{"compound": "PtNi3Si4", "space_group": "Pm", "system": "+1.5% biaxial strain in the (001) plane", "method": "DFT-LDA", "density of states within about 0.2 eV of the Fermi level [states/eV per atom]": 0.259}